DFT results

SiC2N4 in Pn-3m by PBEsol => average volume per atom 21.2 Å3/atom
Ca2AgPdZn in C2/c by r2SCAN+SOC (remark: doubtful: it includes the strain energy of another functional's geometry) => heat of formation -0.49 eV atom⁻¹
monoclinic ordered In₀.₇₅Al₀.₂₅Sb in Cm, substitutional Ge on the Sb site (site 6 of 8), 1/16 substitution by PBEsol (remark: doubtful: it relaxed to a cell whose proportions differ from the given one's by over 8%) => substitution energy E_sub 0.67 eV
tetragonal Mg₁₄InSn in P4/mmm, substitutional Ga on the Mg site (site 2 of 5), 1/28 substitution by GAM => DOS near E_F (about ±0.4 eV) 0.409 states/eV per atom
monoclinic Zr₂Ta₂MoC₅ in C2/m, neutral C self-interstitial, supercell of 30 atoms by MS-B86bl => DOS near E_F (about ±0.4 eV) 0.315 states/eV per atom
orthorhombic MgZnSn in Cmc2₁, substitutional In on the Zn site, 1/8 substitution by GAM => DOS near E_F (about ±0.4 eV) 0.335 states/eV per atom
orthorhombic Gd₂YZn₆Al₆ in Fmmm by PBEsol => density ρ 5.895 g/cc, mean nearest-neighbour (NN) spacing 2.586 Å, unit-cell parameter a 5.747 Å, b-axis lattice constant 10.87 Å, lattice parameter c 17.27 Å, average distance from Y to its 16 nearest neighbors 3.251 Å
Ti2Si2MoC5 in P3m1, Mg substituting for Ti (site 1 of 2), 1 in 8 by PBEsol => DOS near E_F (about ±0.4 eV) 0.267 states/eV per atom